crystal  space group  theory  remark  result
LiScRhPt intermetallic  F4̄3m  PET-MAD-S 1.6 (machine-learned potential)  -  Voigt–Reuss–Hill shear modulus 46.39 GPa; VRH-averaged elastic modulus E 123.3 GPa; single-crystal elastic constant C11 163.8 GPa; single-crystal elastic constant C12 98.47 GPa; single-crystal elastic constant C44 58.66 GPa; ν_H 0.329
beta-caesium lead iodide  -  r2SCAN meta-GGA  -  Voigt–Reuss–Hill shear modulus 6.89 GPa; VRH-averaged elastic modulus E 18.14 GPa; energy difference ΔE with respect to the Pnma phase 24.90 meV/atom; ν_H 0.316; v_L (polycrystal) 2.302 km s⁻¹
calcium ruthenium antimonide (CaRu₄Sb₁₂)  Im3̄  PET-OMat-S (machine-learned potential)  -  Voigt–Reuss–Hill shear modulus 38.86 GPa; VRH-averaged elastic modulus E 101.2 GPa; single-crystal elastic constant C11 155.5 GPa; single-crystal elastic constant C12 49.65 GPa; single-crystal elastic constant C44 31.54 GPa; ν_H 0.301
rubidium thallium gold hydride (Rb₂TlAuH₆)  Fm3̄m  PET-MAD-S 1.6 (machine-learned potential)  -  Voigt–Reuss–Hill shear modulus 20.39 GPa; VRH-averaged elastic modulus E 48.03 GPa; ν_H 0.178; v_L (polycrystal) 2.854 km s⁻¹; v_t (polycrystal) 1.786 km s⁻¹; elastic Debye temperature θ_D 237.4 K
In2 O11 Si4  P1̄  MACE-MPA-0+D3(BJ) (machine-learned potential)  -  Voigt–Reuss–Hill shear modulus 27.49 GPa; VRH-averaged elastic modulus E 73.47 GPa; ν_H 0.336
O8 Si3 Sn1  C2  rigid-ion Morse (force field)  -  Voigt–Reuss–Hill shear modulus 21.66 GPa; VRH-averaged elastic modulus E 37.65 GPa; ν_H -0.131; v_L (polycrystal) 3.539 km s⁻¹; v_t (polycrystal) 2.643 km s⁻¹; elastic Debye temperature θ_D 344.7 K
Cl1 Na1 O2  Cmcm  SevenNet-0 (machine-learned potential)  doubtful: it relaxed to a cell whose proportions differ from the given one's by over 8%  Voigt–Reuss–Hill shear modulus 7.73 GPa; VRH-averaged elastic modulus E 20.99 GPa; ν_H 0.357; v_L (polycrystal) 4.031 km s⁻¹; v_t (polycrystal) 1.900 km s⁻¹; elastic Debye temperature θ_D 245.1 K
Mo10CuNiAl4  I-42m  SevenNet-0 (machine-learned potential)  -  Voigt–Reuss–Hill shear modulus 71.19 GPa; VRH-averaged elastic modulus E 192.1 GPa; single-crystal elastic constant C11 297.3 GPa; single-crystal elastic constant C12 205.1 GPa; single-crystal elastic constant C13 130.2 GPa; single-crystal elastic constant C33 387.9 GPa
YRu intermetallic  R3̄m  PET-OMAD-S (machine-learned potential)  -  Voigt–Reuss–Hill shear modulus 27.45 GPa; VRH-averaged elastic modulus E 75.84 GPa; energy relative to the CsCl-type phase 330.3 meV/atom; ν_H 0.382; v_L (polycrystal) 4.209 km s⁻¹; v_t (polycrystal) 1.842 km s⁻¹
barium strontium mercury germanide (BaSrHgGe)  F4̄3m  BEEF-vdW  -  Voigt–Reuss–Hill shear modulus 19.41 GPa; VRH-averaged elastic modulus E 47.49 GPa; single-crystal elastic constant C11 57.16 GPa; single-crystal elastic constant C12 14.31 GPa; single-crystal elastic constant C44 18.17 GPa; ν_H 0.223
Sc₅Cu₄Al intermetallic  P4/mmm  PET-OMat-S (machine-learned potential)  -  Voigt–Reuss–Hill shear modulus 37.63 GPa; VRH-averaged elastic modulus E 98.16 GPa; single-crystal elastic constant C11 115.4 GPa; single-crystal elastic constant C12 64.31 GPa; single-crystal elastic constant C13 71.84 GPa; single-crystal elastic constant C33 105.1 GPa
C₃₄H₂₄S₂  C2/c  r²SCAN+D3(BJ)  -  Voigt–Reuss–Hill shear modulus 4.77 GPa; VRH-averaged elastic modulus E 12.79 GPa; ν_H 0.340